Mn diffusion along the (11$\bar{2}$1)[1$\bar{1}$00] symmetric tilt grain boundary in hcp Ru
functional: r2SCAN meta-GGA
remark: this method missed its lab check
migration energy of the Mn–vacancy pair on Ru sites along [1$\bar{1}$00]: 1.39 eV
migration energy of the Mn–vacancy pair on Ru sites along [11$\bar{2}$$\bar{6}$]: 1.39 eV